Calculated properties

Crystal, Symmetry, System, Functional, Remark, Result
amorphous In-Ga-Zn oxide (In:Ga:Zn = 1:3:2), -, O atom (of those within 4 Å) whose 1s level changes most at an O vacancy (charge +2), LAK with a full core hole on r2SCAN geometries, such values missed their lab check; a learned potential made the glass; some sites include a lasting rearrangement of the glass, "O K-edge onset (σ = 0.25 Mb, 1 eV broadening, calibrated to expt. ZnO peak, avg. of 33 sites) 532.07 eV; onset energy E_onset of the O K absorption edge at 0.25 Mb (smallest of 33 site values, 1 eV broadening, calibrated against the measured ZnO peak) 531.05 eV; O K-edge XANES onset energy (maximum across 33 sites, 0.25 Mb cross-section criterion, 1 eV broadening, energy scale aligned with the measured ZnO peak) 533.11 eV; standard deviation (1σ) of the O K-edge absorption onset over 33 sites 0.50 eV"
amorphous indium gallium zinc oxide with an atomic ratio of In:Ga:Zn = 1:2:1, -, "O atom (bonded to 2 Ga and 1 Zn; 3.68 Å from the defect) at an O vacancy (charge 0; the missing O was bonded to 1 In, 1 Ga and 1 Zn; nearest metals Ga at 1.6 Å, Zn at 1.8 Å, In at 2.5 Å, Zn at 3.2 Å and Ga at 3.3 Å)", HSE06 on r2SCAN geometries, such values missed their lab check; a learned potential made the glass, ¹⁷O C_Q 5.87 MHz
Zr solute atom at the Σ3 (112) symmetric tilt grain boundary about [1-10] in fcc Al, -, solute coverage of one atom per 0.78 nm², RPBE, only its sign in r2SCAN was checked against measurements; may depend on the cell's size, "Δ(2γ_int) per solute atom in the Rice-Wang model, solute in the as-cleaved position (negative = embrittling) 0.85 eV"
a-InGaO (In:Ga = 1:1), -, "O atom (bonded to 2 In and 1 Ga at 1.86 to 2.11 Å), no defects, quench #6", r2SCAN with semicore states, such values missed their lab check; a learned potential made the glass, ¹⁷O C_Q 4.50 MHz
Pt(111)/wz-AlN(0001)/Pt(111) heterostructure under short-circuit conditions, -, "8 cation planes thick, fcc Pt strained to fit the film, abrupt single-domain model, with 1/3 N removed and 1/3 O added for each outermost cation at its top interface, polarized toward the top interface", TASK on r2SCAN+rVV10 geometries, not checked against measurements; an electrode reconstructed, electric field across the film thickness (negative when opposing the polarisation) -5.1 MV/cm
a-GaZnO (Ga:Zn = 5:1), -, "Ga atom (neighbours O at 1.83, 1.84, 1.86 and 1.87 Å; nearest metal Ga at 2.88 Å; 2.1 Å from the defect) at an O vacancy (charge +2; the missing O was bonded to 4 Ga; nearest metals Ga at 2.0 Å, Ga at 2.1 Å, Ga at 2.3 Å, Ga at 2.4 Å and Ga at 3.6 Å)", LAK on r2SCAN geometries, such values missed their lab check; a learned potential made the glass, C_Q (e²qQ/h) of ⁷¹Ga 15.5 MHz; EFG asymmetry parameter η 0.72
polar orthorhombic (Pca21) HfO2 with Al on 3.12% of the cation sites and P on 3.12% of the cation sites, -, "stress-free, one quasi-random Hf30AlPO64 cell, uniform polarization reversal with the polar and spacer layers swapping roles", r2SCAN+rVV10, not checked against measurements; a more distorted form of the stress-free polar phase is lower, end-point energy difference of the switching path (final minus initial) at fixed dopant arrangement -13.6 meV per formula unit; spontaneous polarization P_s (half the switched charge along c) 44.5 μC/cm²
amorphous indium gallium zinc oxide with an atomic ratio of In:Ga:Zn = 2:1:2, -, "O atom (bonded to 1 In, 1 Ga and 2 Zn; to 1 In and 2 Zn without the defect; 3.21 Å from the defect) at interstitial H (charge +1; as a hydroxyl; nearest metals Zn at 2.4 Å, Zn at 2.5 Å, Zn at 2.5 Å, In at 2.6 Å and In at 3.0 Å)", r2SCAN meta-GGA, such values missed their lab check; a learned potential made the glass; includes a lasting rearrangement of the glass, ¹⁷O C_Q 3.86 MHz; EFG asymmetry parameter η 0.57
reaction CH3OH* → CH3* + OH* on Rh(111) precovered with 1.3 hfac per nm², -, "1.57 nm² cell, hfac: hexafluoroacetylacetonate", RPBE//rev-vdW-DF2, "the barrier may be too high, as the path starts above the reactants' lowest state; the clean surface's cell may differ in width", "E_TS(covered) − E_TS(clean), both relative to the gas phase -0.13 eV"
diffusion of the pair of substitutional Mg and a vacancy on Al sites along the Σ5 (210)[001] symmetric tilt grain boundary in L12 Al3Sc, -, -, RPBE, not checked against measurements, "energy barrier to migration along [001] 0.78 eV; energy barrier to migration along [1-20] 1.02 eV; migration barrier along the easiest direction, referenced to bulk -0.17 eV; migration barrier in the easiest direction minus the bulk's, plus the segregation energy -1.14 eV"
"hydroxylated monoclinic HfO2(001), with 7.6 bridging OH per nm²", -, "O atom (in CHO2; bonded to C; accepting 2 H bonds from O) of reacted HCOOH (split into CHO2 (on Hf) and H (on O)), coverage 0.95 per nm²", r2SCAN ΔSCF on r2SCAN+rVV10 geometries, "its lab check passed, but had no case like this; other products may be lower", "E_B(O 1s) (adsorbate-free surface E_vac = 0, calibrated to one experimental line) 536.97 eV; oxygen 1s core-electron binding energy shift (ΔCEBE) from the same level in the substrate 1.67 eV; O 1s core-level shift excluding final-state screening, relative to the same line of the substrate 0.32 eV; final-state (screening) contribution to the O 1s binding energy shift from the substrate line 1.35 eV"
"O vacancy with 2 neighboring O replaced by 2 N, near the a-HfO2/a-In2O3 interface", -, 1.0 Å into the a-HfO2 from interface 1, r2SCAN meta-GGA, one site in one model; one charge is only metastable; involves a charge at which two N have bonded as N2 or its anion; the defect moves or rebonds away from this site; an unsure charge correction; its depth differs with its charge; the same calculation in HSE06 missed its lab check, (+6/+5) charge transition level above the VBM of amorphous In2O3 1.42 eV
β-Ga2O3, C2/m, "Tc on Ga's site, charge +3, spin 1/2, on the Ga site with 4 O at a mean 1.84 Å, about Cs symmetry, nucleus: O with 1 Tc at 1.73 Å and 2 Ga at 2.19 to 2.20 Å, 1.73 Å from the atom with the most spin", DD-PBE0 on HSE06 geometries, -, isotropic part of the ¹⁷O hyperfine tensor -7.71 MHz; ¹⁷O dipolar hyperfine coupling T (A∥ = a_iso + 2T) -16.3 MHz; ¹⁷O quadrupole coupling constant 4.37 MHz; spin density integrated over the atom's Voronoi cell 0.073 electrons
diamond cubic Si, -, "complex formed by substitutional As and substitutional Pt, total magnetization (μB): 1 for q = 0, 2 for q = -1", HSE06 + one-dimensional multiphonon theory, "the spin is unsure; such values missed their lab check badly, and real capture can be far faster", "direct nonradiative multiphonon electron capture cross section at T = 300 K, initial charge state 0 1.9e-15 cm²; direct nonradiative multiphonon electron capture cross section at T = 150 K, initial charge state 0 3.4e-15 cm²; direct nonradiative multiphonon electron capture cross section at T = 450 K, initial charge state 0 1.3e-15 cm²; direct multiphonon rate coefficient for electron capture at T = 300 K into the defect with initial charge q = 0 3.9e-08 cm³/s; thermal activation energy of σ_n near 300 K, electron capture at q = 0 -0.02 eV"
diffusion of the Cu self-interstitial along the coincidence interface of Al-terminated θ-CuAl2(001) with Ta-terminated WC-type TaN(0001), -, "matched at 3:15 surface cells, rotated by 15°, TaN strained by 0.1% and -3.7%", DFT (PBEsol), the same calculation in r2SCAN missed its lab check; an idealized interface; a path might leave an antisite behind; may depend on the cell's width, "energy barrier to migration along [010] 0.96 eV; energy barrier to migration along [-100] 0.96 eV; migration barrier along the easiest direction, referenced to bulk 0.29 eV; migration barrier in the easiest direction minus the bulk's, plus the segregation energy -1.19 eV"
amorphous InGaZnO4 slab bearing 6.9 OH per square nanometer of surface, -, "band of the torsion of OH bonded to Ga (mixed with the skeletal bend at Si bonded to four O; Ga-O stretch of O bonded to Ga and Si; 2 modes per cell) at the reacting site after the step O-H* + Si(OEt)4 → O-Si(OEt)3* + EtOH, 1.2 nm² per periodic cell", rev-vdW-DF2, "such values missed their lab check in r2SCAN+rVV10; one small patch, and a learned potential made the glass; the product may have lower forms", intensity-weighted band centre (harmonic) 561 1/cm
Zr adatom on a free-standing 1T-HfS2 monolayer containing a single top-layer S vacancy, -, transition-state structure for through-plane migration across the sheet, r2SCAN+rVV10, the spin state depends on the k-mesh, Zr magnetic moment (Hirshfeld) 0.00 Bohr magnetons; total spin moment of the cell 0.0 Bohr magnetons
bilayer of MoSiGeN4 (N-Si-N-Mo-N-Ge-N from the bottom) on MoSi2N4 in AbBcBbA BcCaCcB stacking, -, "stacking sequence read from the bottom up, capital letters denote anions, lattice-matched by strain", r2SCAN+rVV10, not checked against measurements, van der Waals gap (distance between facing atomic planes) 2.990 Å; potential step (top vacuum minus bottom vacuum) -438.3 mV; interlayer shear mode of rigid layers 18.1 1/cm; layer-breathing phonon frequency with the layers treated as rigid 32.5 1/cm; bottom-to-top interlayer electron transfer Δn -2.91 ×10¹² cm⁻²
La atom inserted into amorphous Zr2Al2O7, -, E_F = (E_VBM + E_CBM)/2, DD-PBE0 on r2SCAN geometries, not checked against measurements; a learned potential made the glass, stable charge state q 3 e
hexagonal La2O3, -, "Hf dopant on a La site, M_tot = 1 μ_B at q = 0, M_tot = 0 μ_B at q = -1, metastable state at q = 0", DD-r2SCAN, one charge is never the lowest (negative U), trap level E_t − E_v (0/1−) 5.39 eV; trap depth E_c − E_t (0/1−) 0.64 eV
clean (-111) face of ZrO2 in the monoclinic phase, -, "surface Zr atom (bonded to 6 O, and to N of the adsorbate; 1.4 Å below the adsorbate-free surface's top heavy atom; one of 2 alike) beside intact adsorbed benzotriazole, areal coverage of 0.75 per square nanometer", HSE06 ΔSCF on r2SCAN+rVV10 geometries, "its lab check passed, but had no case like this; its calibration, in a metal, may not carry over; less sure for a transition metal in a compound", "E_B(Zr 3d5/2) (adsorbate-free surface E_vac = 0, calibrated to one experimental line) 186.84 eV"
sinoite (Si2N2O), -, "Mn dopant on a Si site, total magnetization (μB): 4 for q = -1, 5 for q = -2", DD-r2SCAN, "from an extrapolated curve; such barriers missed their lab check, and real ones can be far lower", "hole capture barrier E_b (classical, CCD, initial charge state q = -2) 2.36 eV"
cubic HfC, Fm-3m, "Cr diffusion via vacancies, replacing hafnium, with a hafnium-site vacancy as its partner", RPBE on r2SCAN geometries, the same calculation in r2SCAN missed its lab check; a lower path may be missing, E_a for diffusion at constant c_v 3.76 eV
elementary step SiH3Cl* → SiH3* + Cl* on the Ni/Si-terminated NiSi(111) surface precovered by 1.9 Me-amd nm⁻², -, "1.54 nm² cell, Me-amd: N,N'-dimethylacetamidinate", rev-vdW-DF2, "this method missed its lab check on clean surfaces' barriers; the saddle has no imaginary mode on a rigid slab; the layer rearranges into a higher form than its reference, and a lower one may exist; the search may have missed a lower arrangement of the layer; a lower path, on which other bonds change too, may exist; the barrier may be too low, as DFT didn't follow the whole path; getting through the layer probably has a higher barrier", transition-state energy referenced to the vapour-phase reactant 0.02 eV
bare (0001) surface of β-Si3N4 in a reconstructed form, -, "recoil ejection of Si from the surface, primary knock-on atom Si, 0.61 Å deeper than the outermost atom, 4 Si–N bonds to the slab, directed along the normal toward vacuum, 1.50 nm² cell, 0 K", r2SCAN+rVV10 on r2SCAN geometries, not checked against measurements, "E_removal (neutral Si to infinite separation, unrelaxed) 14.62 eV"
gaseous IrOF, -, name: fluorooxoiridium, binary-encounter-Bethe (BEB) theory on G0W0 levels//ωB97X-D3(BJ), not checked against measurements, electron-impact ionisation rate coefficient for Maxwellian electrons at kT = 2 eV 1.6e-16 m³/s; electron-impact ionisation rate coefficient for Maxwellian electrons at kT = 3 eV 1.4e-15 m³/s; electron-impact ionisation rate coefficient for Maxwellian electrons at kT = 5 eV 9.4e-15 m³/s; electron-impact ionisation rate coefficient for Maxwellian electrons at kT = 10 eV 5.1e-14 m³/s
nitrided SiO2 on Si(001), -, "Si dangling bond (backed by three O) with added Cl (charge 0; 5.7 Å into the amorphous SiO2 from the interface; nearest its centre are Cl at 1.0 Å, Si at 1.0 Å and O at 2.1 Å) in a stack", PBEsol on HSE06 geometries, atoms' shifts narrowly missed their lab check; one small model of the interface, initial-state contribution to the defect-induced Si 2p binding-energy shift of an atom 3.8 Å from the defect's center -0.10 eV; initial-state contribution to the defect-induced O 1s binding-energy shift of an atom 3.8 Å from the defect's center 0.03 eV; initial-state contribution to the defect-induced O 1s binding-energy shift of an atom 4.1 Å from the defect's center 0.07 eV
V_O near the interface of orthorhombic HfO2 with its (100) face on amorphous SiO2, -, "1.8 Å into orthorhombic HfO2 from interface 2, site bonded to 3 Hf", TASK, one site in one model; not converged with the cell's size; the same calculation in HSE06 missed its lab check, "Fermi energy, from the orthorhombic HfO2 VBM, at which charge states +2 and +1 are equally stable 3.57 eV; Fermi energy, from the orthorhombic HfO2 VBM, at which charge states +1 and 0 are equally stable 3.65 eV; Fermi energy, from the orthorhombic HfO2 VBM, at which charge states 0 and -2 are equally stable 4.65 eV"
β polymorph of Ga2O3 (C2/m) with 6.3×10²⁰ selenium atoms per cm³ in place of 1.11% of its oxygen atoms, -, "dopants neutral and periodically arranged, site beside 3 Ga, 1 of which tetrahedral, cell fixed at undoped r2SCAN, no SOC", TASK on r2SCAN geometries, the same calculation in HSE06 missed its lab check; other states lie between the host-like edges, computed dopant-induced band-gap change ΔE_g between host-derived band edges 0.103 eV
the transition state of the gas-phase protolysis Ti(CH3)Cl3 + (CH3)3CNH2 → Ti((CH3)3CNH)Cl3 + CH4, -, singlet path, ωB97X-D3(BJ), -, Ti-C distance (breaking bond) 2.36 Å; Mayer bond order of the breaking Ti–C bond 0.66; H-N distance (breaking bond) 1.29 Å; Mayer bond order of the breaking H–N bond 0.34; d(Ti–N) of the forming bond 1.99 Å; Mayer bond order (MBO) of the Ti–N bond being formed 0.74
cubic BN, F-43m, "vacancy-mediated Fe diffusion on the B sublattice, path: the lowest for long-range travel, charge -3", HSE06 hybrid DFT, not checked against measurements, "E_m 4.56 eV; migration volume ΔV_m = ∂E_m/∂P 1.7 Å^3; strain derivative of the migration barrier for biaxial strain in the (001) plane (tensile positive), minimum over orientations -192 meV/%; rate of change of the diffusion barrier with equibiaxial tensile strain in the (001) plane, highest value over orientations 153 meV/%; lowest (signed) strain coefficient of the migration energy among orientations, under uniaxial tension along [110] -204 meV/%; highest change in migration barrier per unit tensile strain over all orientations, uniaxial stress along [110] 102 meV/%"
Pca2_1 Hf0.5Zr0.5O2(001) ferroelectric capacitor with RuAl(110) top and bottom electrodes in short circuit, -, "8 cation planes thick, ordered alloy, CsCl-type RuAl strained to fit the film, abrupt single-domain model, polarization counted from cubic fluorite, with 1/2 O added and 1/2 H added for each outermost cation at its top interface, polarized toward the top interface", PBEsol on r2SCAN+rVV10 geometries, the same calculation in HSE06 missed its lab check, Φ_n (P pointing away from the interface) 1.39 eV; n-type Schottky barrier with polarisation pointing towards the interface 1.63 eV; φ_Bp at the interface where P points from the electrode into the film 2.65 eV; hole Schottky barrier height with polarization pointing toward the interface 2.40 eV